ordered SnS1.5Se0.5 (space group C2/m) | PBE0 | calculated E_gap: 2.3 eV